Task: estimate the transition-state theory on r2SCAN+rVV10 result for the reaction [CH3O3S]* + Ru(tmm)(CO)3 → [CH3O3S]Ru(tmm)(CO)2* + CO (Ru(tmm)(CO)3 = tricarbonyl(trimethylenemethane)ruthenium) at a full inhibitor layer of methanesulfonic acid (bound by MeSO3H → CH3SO3* + ½ H2; 5.6 per nm²) on bare TiN(100) slab (1.78 nm² slab cell, gas phase at 10 Pa) (remark: not checked against measurements; with estimated vibrations).
Answer: decadic logarithm of the reverse reaction rate constant, k in s⁻¹, at 250 °C 8.0, Arrhenius activation energy for desorption of the gaseous product at 250 °C 0.18 eV, log10 of the prefactor of desorption of the gaseous product in s⁻¹ at 250 °C 14.0, log10[k_des(product) (s⁻¹)] at 250 °C 12.3 and log10 of the reactive sticking coefficient at 250 °C -20.8